{"formula": "Sb at the Σ17 (530)[001] symmetric tilt boundary in bcc Mo", "case": "one impurity atom per 0.87 nm²", "xc": "DFT (PBEsol)", "remark": "the same calculation in r2SCAN missed its lab check", "segregation energy at the most stable site, relative to a substitutional site in bulk Mo (negative = favorable segregation) [eV]": -0.89}